Formula; Symmetry; System; Method; Remark; Result
NbSbI; P6̄m2; -; DFT-PBE; -; density of states N(E) averaged over approximately E_F ± 0.2 eV 0.624 states/eV per atom
WTa₃O₈; Cmmm; -; DFT-PBE; -; average volume per atom 11.8 A^3/atom
TaV₂Si₃C₆; P3m1; -; DFT-PBEsol; -; density of states N(E) averaged over approximately E_F ± 0.4 eV 0.328 states/eV per atom
In₅Al₃N₄P₄; P3m1; +3% biaxial strain in the (0001) plane; PET-OMAD-S+D3(BJ) (machine-learned potential); -; "E_strain 14.82 meV per atom; mean in-plane stress σ_∥ (positive = tensile) 4.313 GPa"
VSnSSe3; P3m1; -; DFT (LDA); doubtful: it includes the strain energy of another functional's geometry; E_form -0.46 eV atom⁻¹
TaPdGe; P4/nmm; -; PET-OMAD-S (machine-learned potential); -; E_form -0.29 eV atom⁻¹
B₂NP; P6̄m2; -; rev-vdW-DF2; -; average volume per atom 12.3 A^3/atom
TiSiC₂; P6₃mc; -; DFT-PBEsol; -; electron band mass 0.36 m₀